tetragonal GdBi$_{2}$O$_{4}$I [P4/mmm]
functional: r2SCAN and PBEsol
electronic permittivity: 6.84
ionic permittivity: 20.8
refractive index: 2.62
birefringence: 0.226
reflectance below the gap: 0.200
electronic polarisability: 23.7 Å³ per formula unit

rhombohedral ZnInAsTe [R3m], holes
functional: r2SCAN with spin–orbit coupling
remark: The undoped crystal's own electrons and holes change the coefficient by 10 μV/K or more up to 10¹⁸ per cm³ at 600 K and up to 10¹⁹ at 900 K, and the second set's often at heavier doping and lower temperature too. Those values hang on the gap, and on giving electrons and holes the same relaxation time. r2SCAN usually makes a gap too narrow. HSE06 gives these bands a gap of 0.81 eV
highest power factor over relaxation time (300 K): 5.5 ×10¹⁰ W/(m K² s)
highest power factor over relaxation time (600 K): 18 ×10¹⁰ W/(m K² s)
highest power factor over relaxation time (900 K): 39 ×10¹⁰ W/(m K² s)

monoclinic Sr$_{3}$Al$_{2}$As$_{4}$ [C2/c], electrons
functional: HSE06 with spin–orbit coupling
highest power factor over relaxation time (with a coefficient of at least 100 microvolt per K, 300 K): 9.0 ×10¹⁰ W/(m K² s)

orthorhombic SrThBr$_{6}$ [Pmma]
functional: r2SCAN+rVV10
volume: 29.8 Å³/atom

tetragonal K$_{5}$Nb(CN)$_{8}$ [I$\bar{4}$]
functional: r²SCAN
remark: has imaginary modes; without LO-TO splitting
top optical phonon: 2150 cm-1

trigonal SrGe$_{4}$O$_{9}$ [P321], calculated at 600 K
functional: r²SCAN
cubic forces at classical thermal displacements percent of harmonic: 19
four phonon percent of heat carrying phonons scattering: 18
tunnelling percent of conductivity: 55

orthorhombic Sr$_{2}$ZnO$_{3}$ [Pnma]
functional: r²SCAN
remark: without LO-TO splitting
top optical phonon: 530 cm-1

anti-CdI2-type Ti2O [P-3m1]
functional: r²SCAN
phonon-limited resistivity at 300 K: 19.0 μΩ cm

monoclinic Cs$_{2}$PaF$_{7}$ [C2/c], electrons
functional: r2SCAN with spin–orbit coupling
remark: The electrons are so heavy that they may hop rather than move in bands, which the calculation assumes
Seebeck coefficient at 900 K (doping 1e+18 per cm³): -911 μV/K
Seebeck coefficient at 900 K (doping 1e+19 per cm³): -713 μV/K
Seebeck coefficient at 900 K (doping 1e+20 per cm³): -515 μV/K
Seebeck coefficient at 900 K (doping 1e+21 per cm³): -316 μV/K

rhombohedral TiTaC$_{2}$ [R$\bar{3}$m]
functional: PBEsol with spin–orbit coupling
superconducting temperature at other mu star (0.10): 3.8 K
superconducting temperature at other mu star (0.16): 1.0 K

α-calcium pentafluoroaluminate, F 1s core level
functional: HSE06
binding energy from the valence band top: 680.05 eV

monoclinic AsTeSe [C2/m]
functional: r2SCAN+rVV10 and r2SCAN
mean electronic permittivity: 20.79